Computed values

HSEsol predicts that the ordered Si₀.₅Ge₀.₅(100) surface in #69 (H-passivated thin film, t = 13.7 Å) has a calculated E_g (direct) of 1.407 eV.

DFT-LDA predicts that the ZrS₂(100) surface in #11 (19.2 Å thick) has a calculated E_g (direct) of 1.017 eV.

r2SCAN meta-GGA predicts that the FrRb₄H₅(100) surface in #71 (8.5 Å thick) has a calculated E_g (direct) of 2.880 eV.

HSE12s gives the MgCd₂S₃(010) surface in #36 (3.5 Å thick) a calculated E_g (direct) of 3.595 eV.

HSE06 hybrid DFT gives AgTeI in #12 a calculated E_g (direct) of 1.142 eV and a hole conductivity effective mass (directional harmonic mean) of 1.764 mₑ.

HISS+SOC gives the K₅AuCl₄(010) surface in #12 (6.7 Å thick) a calculated E_g (direct) of 3.633 eV.

GAM gives the ordered PbS₀.₂Te₀.₈(110) surface in #12 (8.5 Å thick) a calculated E_g (direct) of 0.933 eV.

HISS predicts that the full-Heusler Ba₂AuSb(110) surface (5.7 Å thick) has a calculated E_g (direct) of 1.220 eV.

DFT-LDA gives the TiSnS₄(110) surface in #74 (5.0 Å thick) a calculated E_g (direct) of 0.677 eV.

optB86b-vdW gives the (010) surface of GaAl2P2Sb in Cm (6.0 Å film) a calculated E_g (direct) of 0.504 eV.

HISS gives the (11-20) surface of HgZn2S3 in P3m1 (7.8 Å film) a calculated E_g (direct) of 3.060 eV.

DFT (PBEsol) predicts that the CsClF(110) surface in #139 (9.0 Å thick) has a calculated E_g (direct) of 3.159 eV.